Calculated properties

fluorine transfer from adsorbed SiHF to the Si-terminated HfSi(210) surface (b < c < a setting) to form adsorbed SiH | harmonic transition-state theory on rev-vdW-DF2 (remark: this method missed its lab check on barriers) | log10 of the forward rate coefficient in s⁻¹ at 200 °C 11.4 | log10 of the forward rate coefficient in s⁻¹ at 300 °C 11.7 | log10 of the forward rate coefficient in s⁻¹ at 400 °C 11.9 | log10 of the reverse rate constant in s⁻¹ at 300 °C, per site at unit coverages 9.3
polar Pca2_1 Hf0.5Zr0.5O2(001) slab between the Ti faces of two TiN(111) electrodes shorted together, 8 cation planes thick, ordered alloy, rock-salt TiN strained to fit the film, single domain, polarization counted from cubic fluorite, with Ge in place of all the outermost cations at its top interface, polarized toward the top interface | PBEsol on r2SCAN+rVV10 geometries (remark: not checked against measurements; an interface reacted; the reference film became distorted at an interface) | electron barrier shift ΔΦ_e at the upper interface (nonstoichiometric minus stoichiometric) 1.23 eV
A1 (fcc) Cu as an ideal crystal, pulled normal to (221) at 0 K with the lateral lattice held and no shear, in its smallest cell, which allows no slip, tension positive | RPBE | normal stress σ at a strain of 18% 16.9 GPa | normal stress σ at a strain of 21% 17.3 GPa | normal stress σ at a strain of 24% 17.5 GPa | normal stress σ at a strain of 24.75% 17.5 GPa | normal stress σ at a strain of 25.5% 17.5 GPa | normal stress σ at a strain of 27% 17.4 GPa
the reaction CH3CH* → CH2CH* + H* on Al/Ru-terminated RuAl(110) | RPBE//rev-vdW-DF2 (remark: not checked against measurements) | energy change of the surface reaction, each species adsorbed on its own -0.31 eV
Si0.5Ge0.5 (100) (2×1) dimer-reconstructed surface, one H per dimer atom, with 13.1 extra O/nm², recoil ejection of SiO2(OH)2 from the surface, kick along the outward normal to the group SiO2(OH)2 as a whole with ligands that it shared with its neighbours, which has 1 O-Ge and 1 O-Si bonds to the surface and whose Si lies 1.80 Å below the highest atom, 1.22 nm² cell at 0 K | r2SCAN+rVV10 on r2SCAN geometries (remark: not checked against measurements) | unrelaxed binding energy of SiO2(OH)2 (cost of removal as a neutral unit, all atoms fixed) 10.53 eV
the gas-phase oxidative addition PtCl2(CO)2 + HBr → PtHBrCl2(CO)2 | transition-state theory with Eckart tunneling on CCSD(T)//ωB97X-D3(BJ) (remark: the same calculation in ωB97M-V missed its lab check on rates; may be far slower at low pressure; its basis overbinds saddles with such heavy atoms, so the barrier is probably too low) | common logarithm of the high-pressure limiting rate coefficient in cm³ molecule⁻¹ s⁻¹ at 100 °C -36.3 | common logarithm of the high-pressure limiting rate coefficient in cm³ molecule⁻¹ s⁻¹ at 200 °C -31.5 | common logarithm of the high-pressure limiting rate coefficient in cm³ molecule⁻¹ s⁻¹ at 300 °C -28.3 | common logarithm of the high-pressure limiting rate coefficient in cm³ molecule⁻¹ s⁻¹ at 400 °C -26.0
amorphous indium-gallium oxide (1:1 In:Ga), Ga atom (with a share of the trapped electrons; neighbours O at 1.86, 1.88 and 2.13 Å; nearest metal Ga at 2.58 Å; 1.56 Å from the defect) at an O vacancy holding one H (charge -1; as H on metal; the missing O was bonded to 1 In and 2 Ga; nearest metals Ga at 1.6 Å, Ga at 1.6 Å, In at 2.3 Å, In at 3.4 Å and Ga at 3.6 Å) | HSE06 ΔSCF on r2SCAN geometries (remark: not checked against measurements; a learned potential made the glass; metals trap two of the electrons, and in HSE06 such forms are almost never as stable as charge +1; without the cell's charged background, about 0.2 eV higher per unit of positive charge) | XPS chemical shift ΔE_b of the Ga 2p level relative to its mean in the defect-free film -0.28 eV
initially clean Rh(111) after adsorption of 12.1 I atoms per nm², reaction 1/2 I2(g) → I(surface), 0.75 nm² cell | RPBE//r2SCAN+rVV10 (remark: r2SCAN+rVV10 missed its lab check; a rebuilt layer, which a real surface needn't reach; r2SCAN+rVV10's magnetism here may be an artefact) | average reaction energy from zero to this coverage -0.47 eV | mean energy of reaction for raising the coverage from 8.0 per nm² to this value 0.03 eV
amorphous gallium-zinc oxide (1:1 Ga:Zn), O atom (bonded to 1 Ga and 3 Zn; 3.15 Å from the defect) at an O vacancy with one H 2.8 Å away (charge -1; as H on metal; the missing O was bonded to 2 Ga and 1 Zn; the metals nearest to the vacant site are Ga at 1.5 Å, Zn at 1.9 Å, Ga at 2.1 Å, Zn at 3.3 Å and Ga at 3.4 Å) | LAK on r2SCAN geometries (remark: such values missed their lab check; a learned potential made the glass; metals trap two of the electrons) | oxygen-17 quadrupolar coupling C_Q -3.61 MHz
alpha-quartz GeO2 (#152), nitrogen–hydrogen defect pair (N_O–H_i), charge +1, spin 1/2, about C1 symmetry, nucleus: O with 2 Ge at 1.73 to 1.75 Å, 2.73 Å from the atom with the most spin | HSE06 hybrid DFT | ¹⁷O A-tensor eigenvalue of smallest magnitude -2.55 MHz | oxygen-17 hyperfine interaction tensor eigenvalue with the middle absolute value -3.12 MHz | ¹⁷O principal hyperfine coupling constant (largest in magnitude) -18.5 MHz | core correction A_1c to the ¹⁷O Fermi-contact hyperfine coupling 3.90 MHz
gaseous La(NH2)(OiPr)2, name: amidodiisopropoxolanthanum | binary-encounter-Bethe (BEB) theory on G0W0 levels//ωB97X-D3(BJ) (remark: not checked against measurements) | maximum total electron-impact ionization cross section 31.1 Å² | electron energy at the ionization cross section maximum 74 eV
TiSi2 (Cmcm), free-standing 1.36 nm diameter [100] nanowire, 36 atoms per repeat, as Ti12Si24 | PBEsol on rescaled r2SCAN geometries (remark: functionals differ widely on its moments; its moments gain little, and may vanish with more k-points) | Fermi-level DOS per atom 0.691 states/(eV atom)
amorphous In-Zn oxide (In:Zn = 2:1), hydroxyl's O at interstitial H (charge -1; with two electrons trapped on metals) | LAK on r2SCAN geometries (remark: such values missed their lab check; a learned potential made the glass; most sites may ionize in a larger cell; some sites aren't minima in HSE06; most sites include a lasting rearrangement of the glass; most sites are probably less stable than at charge +1) | site-averaged magnitude of C_Q for ¹⁷O (33 sites) 5.73 MHz | lowest absolute value of C_Q(¹⁷O) across 33 sites 4.37 MHz | largest absolute ¹⁷O quadrupole coupling constant C_Q among 33 sites 7.92 MHz | 1σ dispersion in the magnitude of C_Q (e²qQ/h) for ¹⁷O over 33 sites 0.80 MHz | average absolute quadrupolar coupling constant C_Q of O-17, 6 sites bonded to 2 In 5.87 MHz | ¹⁷O NMR quadrupolar coupling magnitude abs(C_Q), averaged over the 7 sites with 2 O–In and 1 O–Zn bonds each 5.62 MHz
wurtzite AlN, platinum incorporated on the aluminum sublattice (Pt_Al), charge +1, spin 1, about C3v symmetry, nucleus: Al with 4 N at 1.88 to 1.94 Å, 3.22 Å from the atom with the most spin, mean of 3 alike | DD-PBE0 on HSE06 geometries (remark: the isotropic part lacks core polarization) | ²⁷Al isotropic hyperfine coupling constant 4.08 MHz | ²⁷Al dipolar hyperfine coupling b (A_∥ = a_iso + 2b) 0.55 MHz
non-crystalline In–Ga–Zn oxide with [In]:[Ga]:[Zn] = 3:1:2, Zn atom (bonded to 4 O and 1 H; to 4 O without the defect; 2.05 Å from the defect) at an O vacancy holding one H (charge -1; as H on metal; the missing O was bonded to 1 In and 3 Zn; nearest metals Zn at 1.7 Å, Zn at 1.9 Å, In at 2.0 Å, Zn at 2.1 Å and Zn at 3.3 Å) | LAK on r2SCAN geometries (remark: such values missed their lab check; a learned potential made the glass; it may ionize in a larger cell; metals trap two of the electrons, and in HSE06 such forms are almost never as stable as charge +1) | ⁶⁷Zn quadrupolar coupling constant C_Q 21.3 MHz
I loss from adsorbed ScI3 to give ScI2* and I* on the Al/Sc termination of Al3Sc(111) after preadsorption of 8.6 CH3/nm², 1.16 nm² cell | rev-vdW-DF2 (remark: this method missed its lab check on clean surfaces' barriers) | activation energy from the adsorbed reactant 1.65 eV | saddle-point energy with respect to the gaseous reactant 0.15 eV
bimolecular gas-phase exchange NbI5 + SiCl4 → NbClI4 + SiCl3I | ωB97M-V//ωB97X-D3(BJ) (remark: not checked against measurements) | ΔH of reaction at 298 K 7.9 kJ mol⁻¹ | ΔG_rxn (100 °C, 1 bar) 0.0 kJ mol⁻¹ | ΔG_rxn (200 °C, 1 bar) -2.3 kJ mol⁻¹ | ΔG_rxn (300 °C, 1 bar) -4.8 kJ mol⁻¹ | ΔG_rxn (400 °C, 1 bar) -7.3 kJ mol⁻¹
amorphous indium-gallium oxide (1:5 In:Ga), O atom (neighbours Ga at 1.82 Å (which has 4 O), Ga at 1.90 Å (5 O), Ga at 1.92 Å (5 O)), defect-free, quenched sample 8, 1 eV broadening, energy scale calibrated to ZnO's measured peak | LAK with a full core hole on r2SCAN geometries (remark: such values missed their lab check; a learned potential made the glass) | leading-edge position of the O K-edge XAS at σ_abs = 0.25 Mb 532.77 eV | intensity-weighted mean energy of the O K-edge absorption (528–548 eV) 539.13 eV | oxygen K-edge absorption peak energy (1st of 2 peaks) 534.8 eV | O K-edge photoabsorption peak location (no. 2 of 2) 538.2 eV
near-interface arsenic vacancy in the Al2O3/Ga-terminated GaAs(001) stack, 1.7 Å into the GaAs from interface 1, the upper cation-terminated (001) face of GaAs against Al2O3, at a site bonded to 4 Ga | HSE06 hybrid DFT (remark: one site in one model; one charge is only metastable; the defect moves or rebonds away from this site; includes a wider rearrangement of the stack; not converged with the cell's size; this method missed its lab check; includes rebonding) | trap energy E_T − E_v in GaAs band-edge reference, vertical transition -2 → -1 0.30 eV | lattice relaxation energy following the vertical -2 → -1 transition 1.19 eV | mass-weighted displacement ΔQ between charge states -1 and -2 25.3 amu^½ Å
monolayer boron phosphide on a polar monolayer of CuInP2Se6, 2×2 on 1×1 cells, the polar layer strained to fit, the polar layer's dipole away from boron phosphide, which lies on its side without the Cu | optB86b-vdW (remark: not checked against measurements; sensitive to the choice of valence shells) | interlayer binding energy per unit area 18.94 meV/Å^2 | interlayer separation measured between the facing planes of atoms 3.610 angstrom
SiOₓ (amorphous, x = 1.5, cell formula Si44O66), reaction Si-O + NH3 → Si-NH2 + H-O of one molecule with one Si-O bond, mean over 3 typical bonds | rev-vdW-DF2 on r2SCAN+rVV10 geometries (remark: barely checked against measurements; the glass is a bond-switching model; probably about 0.2 eV too low, to judge by coupled cluster on molecules) | energy of the transition state with respect to the separated reactants (free molecule and glass) 1.75 eV
cubic Zn3MgSe4 (#215), platinum incorporated on the magnesium sublattice (Pt_Mg), an ordered alloy | r2SCAN meta-GGA (remark: this charge state isn't settled) | Bader charge of the Pt atom in charge state +2 0.19 e | Bader charge of the Pt atom in charge state +1 0.19 e
hydrolytic P–O bond scission of PH(O)(OCH2CH3)-OCH2CH3 by H3O⁺ in aqueous acid, 3 further explicit waters, etchant at 1 mol/L, associative path | LC-ωPBE-D3(BJ)/SMD//B3LYP-D4 (remark: this method missed its lab check; probably too high, as the hydronium must stay beside the bond) | Gibbs free energy of the first transition state (P-O bond formation and 2 H transfers) relative to the separated reactants at 25 °C 121.1 kJ mol⁻¹ | relative Gibbs energy of the post-reaction complex (25 °C, separated reactants as zero) 23.1 kJ mol⁻¹
perovskite BaTiO3:Sc,Nb (1 Sc_Ti + 1 Nb_Ti per 8 f.u.), lowest arrangement found, stress-free, space group Cm, pseudocubic axes a ≤ b ≤ c | GGA-PBEsol (remark: not checked against measurements) | lattice constant a 4.005 angstrom | unit-cell dimension b 4.005 angstrom | c 4.052 angstrom | V per formula unit 65.01 Å^3 | average cation–anion–cation bond angle between linked octahedra 173.5 deg | maximum angular distortion of the unit cell from 90° 0.1 deg